Computed values

WS$_{2}$ (tungsten disulphide) (P6$_{3}$/mmc) ((0001) plane strained biaxially by +2.4%, remaining dimensions unchanged) was studied in PET-MAD-S 1.6+D3(BJ) (machine-learned potential), where its lowest optical phonon at the zone centre (negative if imaginary) equals 17.57 cm⁻¹.
NiLiO$_{6}$Br (P312) was studied in PBE, where its lowest optical phonon at the zone centre (negative if imaginary) equals 157.0 cm⁻¹.
Within Tersoff (force field), SiGe (P3m1) is found to have a lowest optical phonon at the zone centre (negative if imaginary) of 81.41 cm⁻¹.
Within PBEsol, cubic CaTiO3 (Pm-3m) (remark: doubtful) is found to have a lowest optical phonon at the zone centre (negative if imaginary) of -136.1 cm⁻¹.
Within PET-OMat-S (machine-learned potential), AgAu2N (P4/mmm) (+0.5% biaxial strain in the (001) plane) is found to have a lowest optical phonon at the zone centre (negative if imaginary) of 22.96 cm⁻¹.
Al$_{4}$Sb$_{3}$As (P$\bar{4}$3m) was studied in MACE-MPA-0+D3(BJ) (machine-learned potential), where its lowest optical phonon at the zone centre (negative if imaginary) equals 68.10 cm⁻¹.
Within MACE-MPA-0 (machine-learned potential), Ti$_{2}$VHfO$_{8}$ (P422) is found to have a lowest optical phonon at the zone centre (negative if imaginary) of -157.8 cm⁻¹.
NiSi2 (Fm-3m) (+3% biaxial strain in the (001) plane) was studied in PET-MAD-S 1.6 (machine-learned potential), where its lowest optical phonon at the zone centre (negative if imaginary) equals 278.6 cm⁻¹.
Hg$_{2}$STe (P3m1) (under uniaxial strain of -1% in the [0001] direction) was studied in Stillinger-Weber (force field), where its lowest optical phonon at the zone centre (negative if imaginary) equals 45.04 cm⁻¹.
Cu$_{2}$O (dicopper oxide) (Pn$\bar{3}$m) (under uniaxial strain of -1.5% in the [111] direction) was studied in PBE+U, where its lowest optical phonon at the zone centre (negative if imaginary) equals 56.04 cm⁻¹.
HfSSe (P3m1) ((0001) plane strained biaxially by -2.4%) was studied in PBE+D3(BJ), where its lowest optical phonon at the zone centre (negative if imaginary) equals 109.0 cm⁻¹.
Within PBEsol, Ti$_{2}$ZrHfN$_{4}$ (Pmmm) is found to have a lowest optical phonon at the zone centre (negative if imaginary) of 129.0 cm⁻¹.
A sheet of InTe was studied in PBEsol, where its lowest optical phonon at the zone centre (negative if imaginary) equals 31.05 cm⁻¹.
Within MACE-MPA-0 (machine-learned potential), AlCd$_{2}$Ru (Pm) is found to have a lowest optical phonon at the zone centre (negative if imaginary) of 23.65 cm⁻¹.
Within LDA, VTiN2 (P-3m1) is found to have a lowest optical phonon at the zone centre (negative if imaginary) of 250.7 cm⁻¹.
3R-MoS2 (R3m) (+1.2% uniaxial strain along [11-20]) was studied in PBE+D3(BJ), where its lowest optical phonon at the zone centre (negative if imaginary) equals 284.5 cm⁻¹.
Within SevenNet-0 (machine-learned potential), Ga$_{2}$ScYO$_{6}$ (P$\bar{3}$m1) is found to have a lowest optical phonon at the zone centre (negative if imaginary) of 104.0 cm⁻¹.
Within CHGNet 0.3.0 (machine-learned potential), WTiO$_{4}$ (Cmmm) (remark: doubtful: it relaxed to a cell whose proportions differ from the given one's by over 8%) is found to have a lowest optical phonon at the zone centre (negative if imaginary) of -262.4 cm⁻¹.
HfGeO$_{4}$ (hafnium germanate) (Cmmm) ([001], [100] shear strain component = +1.8%) was studied in BLYP, where its lowest optical phonon at the zone centre (negative if imaginary) equals 136.8 cm⁻¹.
Mg$_{2}$Ba$_{2}$Li$_{2}$O$_{5}$ (P$\bar{3}$m1) was studied in rigid-ion Morse (force field), where its lowest optical phonon at the zone centre (negative if imaginary) equals 71.69 cm⁻¹.
Within PET-OMat-S (machine-learned potential), antifluorite magnesium plumbide (cell parameters taken from Mg$_{2}$Sn) is found to have a lowest optical phonon at the zone centre (negative if imaginary) of 176.5 cm⁻¹.
HfN (P63/mmc) (-1.6% uniaxial strain along [0001]) was studied in PET-MAD-S 1.6 (machine-learned potential), where its lowest optical phonon at the zone centre (negative if imaginary) equals 136.5 cm⁻¹.
Within PBEsol, InAgCu$_{2}$ (F$\bar{4}$3m) is found to have a lowest optical phonon at the zone centre (negative if imaginary) of 114.5 cm⁻¹.
AlAgC$_{2}$O$_{6}$ (R$\bar{3}$) was studied in MACE-MPA-0 (machine-learned potential), where its lowest optical phonon at the zone centre (negative if imaginary) equals 84.08 cm⁻¹.
YInN2 (P4/nmm) was studied in PET-OMAD-S (machine-learned potential), where its lowest optical phonon at the zone centre (negative if imaginary) equals 102.4 cm⁻¹.
NbTaNa$_{2}$S$_{6}$ (R3) was studied in SevenNet-0 (machine-learned potential), where its lowest optical phonon at the zone centre (negative if imaginary) equals 57.62 cm⁻¹.
Within Stillinger-Weber (force field), trigonal Zn4SSeTe2 (P3m1, #156) is found to have a lowest optical phonon at the zone centre (negative if imaginary) of 49.31 cm⁻¹.
Within PET-MAD-S 1.6+D3(BJ) (machine-learned potential), AlGaScN$_{3}$ (I4mm) is found to have a lowest optical phonon at the zone centre (negative if imaginary) of 153.0 cm⁻¹.
Within Stillinger-Weber (force field), ZnCdSSe (R3m) is found to have a lowest optical phonon at the zone centre (negative if imaginary) of 89.45 cm⁻¹.
Within PBE+rVV10L, PbLa$_{3}$ (Pm$\bar{3}$m) is found to have a lowest optical phonon at the zone centre (negative if imaginary) of 72.22 cm⁻¹.
Within PBE+D3, wurtzite MgTe (P63mc) (+2.4% uniaxial strain along [0001]) is found to have a lowest optical phonon at the zone centre (negative if imaginary) of 37.27 cm⁻¹, a mean electronic relative permittivity of 5.497, a long-wavelength refractive index (mean over directions) of 2.345 and a birefringence (extraordinary less ordinary index) of 0.030.
Within PET-OMat-S (machine-learned potential), NiCo$_{2}$Nb$_{3}$Si$_{3}$ (P3m1) is found to have a lowest optical phonon at the zone centre (negative if imaginary) of 74.33 cm⁻¹.